hcp Ti(0001) / Si-terminated fluorite CoSi2(111) junction, layers listed bottom to top, 12:7 commensurate supercell, up to 1.1% strain, close-packed directions misaligned by 11° between successive crystals by GGA-PBEsol (remark: the same calculation in r2SCAN missed its lab check; an idealized interface) → work of adhesion between lower Ti and upper CoSi<sub>2</sub> 4.10 J m⁻²